First-principles data

Q: What does r²SCAN give for AlRuO$_{3}$ (space group P2$_{1}$/c, #14)?
A: The volume is 9.6 Å³/atom.

Q: What does r2SCAN+rVV10 give for SmAlSF$_{4}$ (space group Pm, #6)?
A: The volume is 14.0 Å³/atom.

Task: estimate the r²SCAN result for AlGe4N5 (space group Cmc21).
Answer: volume 13.0 Å³/atom

Task: estimate the r²SCAN result for BaTi2PdAs4 (space group P-1).
Answer: volume 21.3 Å³/atom

Q: What does r2SCANh give for LaSc(BH4)6 (space group Fm-3)?
A: The volume is 10.5 Å³/atom.

Q: What does r2SCAN+U+rVV10 give for NaNi3O6 (space group Pmm2)?
A: The volume is 11.2 Å³/atom.

Q: What does r²SCAN give for ZnGaN$_{2}$ (space group P3m1, #156)?
A: The volume is 12.2 Å³/atom.

Task: estimate the r²SCAN result for Ca$_{3}$N$_{2}$ (space group P6$_{3}$/mmc, #194).
Answer: volume 18.9 Å³/atom